Computed values

Ti$_{4}$Mo$_{2}$Si$_{5}$ (space group C2/c), arsenic on the silicon site (next to 4 Mo, 2 Si and 4 Ti), sublattice concentration 1/20; r2SCAN+SOC; N(E) within ~0.4 eV of E$_{F}$: 0.465 states/eV per atom
Ca$_{5}$AuZn$_{4}$ (space group P4/mmm), neutral zinc vacancy (site 1 of 2), supercell size: 40 atoms; r²SCAN; N(E) within ~0.4 eV of E$_{F}$: 0.641 states/eV per atom
Sr$_{2}$AuCu$_{3}$As$_{4}$ (space group P$\bar{4}$m2), phosphorus on the arsenic site (site 1 of 3), sublattice concentration 1/16; PBEsol; N(E) within ~0.4 eV of E$_{F}$: 0.335 states/eV per atom
Ta$_{5}$Si$_{3}$N (space group P6$_{3}$/mcm); r²SCAN; N(E) within ~0.4 eV of E$_{F}$: 0.343 states/eV per atom
CaB2NbO6 (space group R-3), neutral B vacancy, 40-atom cell; PBEsol; N(E) within ~0.4 eV of E$_{F}$: 0.376 states/eV per atom
TaW$_{2}$S$_{4}$Se$_{2}$ (space group Cm), neutral sulfur vacancy (site 2 of 4), supercell size: 27 atoms; BEEF-vdW; N(E) within ~0.4 eV of E$_{F}$: 0.350 states/eV per atom
Ti$_{4}$CoPt$_{3}$Si$_{4}$ (space group Pm), neutral titanium-on-platinum antisite defect (site 3 of 3), supercell size: 24 atoms; r2SCAN+SOC; N(E) within ~0.4 eV of E$_{F}$: 0.590 states/eV per atom
Y$_{2}$RuNi$_{3}$P$_{4}$ (space group P$\bar{4}$m2); rev-vdW-DF2; N(E) within ~0.4 eV of E$_{F}$: 0.450 states/eV per atom